Compound	Symmetry	System	Method	Remark	Result
BiGa2Mg5	I4/mmm	-	DFT-r2SCAN	-	density 4.553 g/cm³; mean nearest-neighbour distance 3.113 Å; a 6.253 Å; c-axis lattice parameter 8.767 Å; average bond length from Bi to its 12 closest atoms 3.118 Å; average bond length from Mg to its 12 closest atoms 3.118 Å
Bi2Sb2Sc2Te9	Cm	free-standing 2D crystal, 2L	rVV10	-	orientationally averaged effective hole mass (harmonic average) 0.575 m_0
B12BaY	Fm-3m	neutral vacant B site, 56-atom host supercell, chemical potentials taken from the elemental phases	r2SCAN+D3(BJ)	-	ΔEf 4.09 eV
Cs2Mg2Zn6AsP5	Fmm2	-	r2SCAN-L	doubtful: it includes the strain energy of another functional's geometry	CsMgZn3As3–CsMgZn3P3 mixing energy (Pmm2 endmembers as reference) 4.339 meV/atom
Ra2LuSbO6	Fm-3m	Ba substituting for Ra, 1 in 8	MVS	-	calculated widest band gap in the vicinity of the Fermi level 4.543 eV; calculated HOMO-LUMO energy gap ΔEHL 4.543 eV
(11-20)-oriented Cu2MgSe2 surface	R-3m	11.7 Å thick film	optB86b-vdW	-	calculated VBM–CBM gap 0.49 eV
(110)-oriented CsCl-type AgSc surface	-	7.2 Å thick film	DFT (LDA)	-	workfunction 3.20 eV
PtTi2	I4/mmm	-	OFR2	-	D(E) averaged from about 0.2 eV below to about 0.2 eV above EF 0.571 states/eV per atom; mean Fermi speed 4.933 10⁵ m/s
Al4CoIr2La	R-3m	neutral vacant Al site (13-fold site), cell size N_atoms = 32	DFT-PBEsol	-	D(E) averaged from about 0.4 eV below to about 0.4 eV above EF 0.534 states/eV per atom
(11-20)-oriented ordered In0.25Al0.75P0.5As0.5 surface	R3m	6.0 Å thick film	DFT-PBEsol	-	surface energy per unit area 0.85 J/m^2
Fe7InN2	Fm-3m	-	SevenNet-l3i5 (machine-learned potential)	-	VRH shear modulus G 59.28 GPa; Hill-averaged Young's modulus 165.2 GPa; elastic constant C11 352.6 GPa; elastic constant C12 210.5 GPa; elastic constant C44 52.52 GPa; Poisson's ratio (Hill) 0.393
(001)-oriented Cr2FeS4 surface	C2/m	10.2 Å thick film	DFT-r2SCAN	doubtful	net magnetization 0.93 μB/atom
ordered Ba0.5Sr1.5Cu	C2/m	Pd dopant on a Cu site (site 2 of 2), 1/12 substitution	r2SCAN+D3(BJ)	-	D(E) averaged from about 0.4 eV below to about 0.4 eV above EF 0.840 states/eV per atom
InCu3Ga4O8	Pmm2	neutral Cu vacancy (site 2 of 3), 32-atom cell, from the pure elements	DFT-r2SCAN	-	ΔEf 0.50 eV
ScRh3B2	P6/mmm	-	BEEF-vdW	-	D(E) averaged from about 0.4 eV below to about 0.4 eV above EF 0.453 states/eV per atom
(001)-oriented Ge2YZn2 surface	Cmcm	4.0 Å thick film	DFT-HSE06	doubtful	workfunction 4.36 eV